Compound	Symmetry	Case	Theory	Result
Fe adatom on freestanding 1H-MoS$_2$ (monolayer) with one Mo atom substituted by Nb	-	in its adsorbed configuration	r2SCAN+rVV10	net Bader charge of Fe 0.79 e; Hirshfeld spin moment of Fe 2.83 μ_B; total spin moment of the cell 3 μ_B; nearest-neighbour Fe–S distance 2.22 Å; nearest-neighbour Fe–Nb distance 2.66 Å
RuAl	Pm-3m, #221	substitutional iron impurity at the aluminum site	DFT (r2SCAN)	Fe Bader charge 0.52 e; Fe magnetic moment 2.78 μ_B; trace of the relaxation volume tensor -1.1 Å³; shortest Fe-Ru interatomic distance 2.56 Å; shortest Fe-Al interatomic distance 2.99 Å